Simulation summary

crystal; symmetry; case; theory; remark; result
BaPdSiGe2; I4mm; +1% biaxial strain parallel to (100); HSE06 hybrid DFT; -; "electronic density of states near the Fermi level (within about 0.2 eV) 0.324 states/eV per atom; E_strain 1.487 meV atom⁻¹; mean in-plane stress σ∥ (positive = tensile) 1.190 GPa"
Zr4GaC2P; P-6m2; -; HSE06 hybrid DFT; -; electronic density of states near the Fermi level (within about 0.2 eV) 0.301 states/eV per atom
Pb7Si3; R3m; -; HISS; -; electronic density of states near the Fermi level (within about 0.2 eV) 0.296 states/eV per atom
TiAl2Si2; P-3m1; in the ScAl2Si2 lattice; vdW-DF-cx; -; electronic density of states near the Fermi level (within about 0.2 eV) 0.521 states/eV per atom
Au2InSnSb2; R3m; -; DFT (PBEsol); -; "electronic density of states near the Fermi level (within about 0.2 eV) 0.444 states/eV per atom; isotropic shear modulus μ (Hill approximation) 7.21 GPa; Young's modulus (Voigt–Reuss–Hill average) 20.99 GPa; elastic stiffness c11 89.84 GPa; elastic stiffness c12 71.46 GPa; elastic stiffness c13 77.39 GPa"
dihafnium sulfide; P63/mmc; (10-10) in-plane biaxial strain of +2.4%, no out-of-plane cell relaxation; HSE06 hybrid DFT; doubtful; electronic density of states near the Fermi level (within about 0.2 eV) 0.389 states/eV per atom
CaAgCuSi2; I-4m2; under an applied pressure of 4.5 GPa; r2SCAN+SOC; -; electronic density of states near the Fermi level (within about 0.2 eV) 0.258 states/eV per atom
Y2Ir2In; Immm; -; DFT-LDA; -; electronic density of states near the Fermi level (within about 0.2 eV) 0.643 states/eV per atom
Sc2IrNi3; R-3m; -; SOGGA11; -; electronic density of states near the Fermi level (within about 0.2 eV) 1.046 states/eV per atom
Sr2Cd2SiGe; P4mm; in the Sr2Mg2SiGe lattice; DFT-LDA; -; electronic density of states near the Fermi level (within about 0.2 eV) 0.213 states/eV per atom
Ni3Ge; P63/mmc; uniaxial [1-100] strain of -2.4%; DFT (PBEsol); -; "electronic density of states near the Fermi level (within about 0.2 eV) 0.702 states/eV per atom; E_strain 5.209 meV atom⁻¹; axial stress under uniaxial loading (tensile positive) -6.272 GPa"
ScCu5; F-43m; -; WC; -; electronic density of states near the Fermi level (within about 0.2 eV) 0.600 states/eV per atom
Y3Cu; P4/mmm; -; HSE06 hybrid DFT; -; "electronic density of states near the Fermi level (within about 0.2 eV) 1.009 states/eV per atom; average vF 2.846 10⁵ m/s"
FeCuB2; Imm2; -; r2SCAN meta-GGA; -; "electronic density of states near the Fermi level (within about 0.2 eV) 0.448 states/eV per atom; average vF 3.786 10⁵ m/s; isotropic shear modulus μ (Hill approximation) 66.32 GPa; Young's modulus (Voigt–Reuss–Hill average) 180.1 GPa; isotropic Poisson ratio (VRH) 0.358; aggregate compressional wave velocity VP 6.806 km/s"
TaZrS3Te; P3m1; in the TaMoS3Te lattice; HSE06+D3(BJ); -; electronic density of states near the Fermi level (within about 0.2 eV) 0.795 states/eV per atom
RhPtAl2; Cmmm; on the lattice of RhNiAl2; DFT (PBEsol); -; "electronic density of states near the Fermi level (within about 0.2 eV) 0.493 states/eV per atom; average vF 5.443 10⁵ m/s; intraband plasma frequency ωp (isotropic average) 6.130 eV; orientationally averaged ρλ figure of merit 8.594 10⁻¹⁶ Ω m²"
LaSn2; P-3m1; -; DFT-LDA; -; "electronic density of states near the Fermi level (within about 0.2 eV) 0.699 states/eV per atom; average vF 5.344 10⁵ m/s"
PdGa; Pm-3m; -; r2SCAN meta-GGA; -; "electronic density of states near the Fermi level (within about 0.2 eV) 0.325 states/eV per atom; average vF 9.217 10⁵ m/s"
CdMoN2; P63mc; in the ZnMoN2 lattice; DFT (PBEsol); -; electronic density of states near the Fermi level (within about 0.2 eV) 0.063 states/eV per atom
In4AlPSb4; R3m; -; BLYP; -; electronic density of states near the Fermi level (within about 0.2 eV) 0.040 states/eV per atom
Au3InSb2; I4/mmm; strained +3.6% in shear between [100] and [001]; r2SCAN meta-GGA; -; "electronic density of states near the Fermi level (within about 0.2 eV) 0.391 states/eV per atom; E_strain 0.722 meV atom⁻¹; shear stress component 0.269 GPa"
CsCl-type LaAg; -; -; SCAN; -; "electronic density of states near the Fermi level (within about 0.2 eV) 0.721 states/eV per atom; average vF 5.997 10⁵ m/s"
Ta2Ti2C3; R3m; -; DFT (PBEsol); -; electronic density of states near the Fermi level (within about 0.2 eV) 0.447 states/eV per atom
Ba2NiCd; R3m; -; HSE06 hybrid DFT; -; "electronic density of states near the Fermi level (within about 0.2 eV) 0.646 states/eV per atom; average vF 3.722 10⁵ m/s"